| compound | symmetry | case | functional | remark | result | lab value |
|---|---|---|---|---|---|---|
| TaHfW4 | C2/m | - | PBEsol | - | DOS within ~0.2 eV of E_F 0.592 states/eV per atom | - |
| Pd2Bi | Cmc21 | - | HSEsol | - | calculated band-gap energy 0.00 eV | Pd2Bi (phase not stated): band gap = 0 eV (a metal, no gap) |
| Ca2Ga2O5 | Ima2 | +2% biaxial strain in the (001) plane, other dimensions held | PBEsol | - | strain energy E_s 9.094 meV/atom; direction-averaged in-plane stress σ_ip (positive for tension) 6.140 GPa | - |
| Ga | Pm-3n | - | HSE06 | - | calculated band-gap energy 0.00 eV | Ga (Cmce): band gap = 0 eV (a metal, no gap) |
| LiScPdGe | P4₂22 | - | r2SCAN | - | volume per atom 16.4 Å³ per atom | - |
| Ba₂NiP₂ | I4/mmm | pressurized to 1 GPa | r2SCAN | - | volume per atom 31.0 Å³ per atom | - |
| Ba₃GaO₄F | I4/mcm | - | HSE06 | - | calculated band-gap energy 5.69 eV | - |
| Ca₂AuO₂I | R3̄m | +0.75% equibiaxial strain in (101̄0) | HSE06+BSE | - | E_b (lowest direct exciton) 0.745 eV; reflectance at 589 nm 16.84 %; n at 589 nm 2.392 | - |
| MnFe₃Pd₃Ni | Pmm2 | +1.6% equibiaxial strain in (001) | r2SCAN | - | lattice parameter a 2.767 Å; b lattice parameter 3.697 Å; c lattice constant 10.71 Å; volumetric mass density 9.099 g cm⁻³; avg. NN distance r_NN 2.614 Å; minimum first-shell distance around Ni 2.566 Å | - |
| Cu2TiTe3 | P21/m | on the lattice of Cu2ZrTe3 | HSE12s | - | calculated min. direct gap 0.797 eV | - |
| Ta₆IrRh | Pm3̄ | - | MACE-MPA-0 (machine-learned potential) | - | modulus of rigidity (Hill average) 91.61 GPa; Young's modulus E in the Hill approximation 249.6 GPa; elastic constant C11 460.0 GPa; elastic constant C12 223.4 GPa; elastic constant C44 77.13 GPa; Poisson's ratio (Hill) 0.362 | - |
| TiCoBi | F4̄3m | - | PET-OMat-S (machine-learned potential) | - | frequency of the lowest Γ-point optical mode (negative values denote imaginary frequencies) 201.2 cm-1 | - |
| AlH₃ | R3̄c | pressurized to 20 GPa | PBEsol | - | frequency of the lowest Γ-point optical mode (negative values denote imaginary frequencies) 294.4 cm-1; orientationally averaged electronic relative permittivity ε_r,∞ 6.238; isotropically averaged refractive index n(λ → ∞) 2.498; extraordinary minus ordinary refractive index -0.067 | - |
| Fe₂PtPd₄Ni₅ | Pm | +0.75% equibiaxial strain in (001) | EAM (force field) | - | strain energy E_s 1.059 meV/atom; direction-averaged in-plane stress σ_ip (positive for tension) 1.768 GPa | - |
| Pd₅Cu | P6̄2m | - | MACE-MPA-0 (machine-learned potential) | - | elastic constant C44 37.38 GPa; Poisson's ratio (Hill) 0.360; v_L (polycrystal) 4.280 km s⁻¹; speed of sound (shear waves, polycrystal) 2.003 km s⁻¹; Debye temperature (elastic) 271.7 K | - |
| Mo₂IrO₆ | P3̄m1 | pressurized to 5 GPa | HSE06 | not the ground state | calculated band-gap energy 0.00 eV | - |